Calculated properties

[r²SCAN] substitutional B on the C site with added H near the SiO₂/4H-SiC{0001} interface, 6.4 Å into the 4H-SiC from interface 1, the Si face, (0001), of 4H-SiC against SiO2 (remark: one site in one model; a metastable level in HSE06; the passivant doesn't stay bonded at the defect; the same calculation in HSE06 missed its lab check): ε(-1/-2) − E_VBM, 4H-SiC = 1.72 eV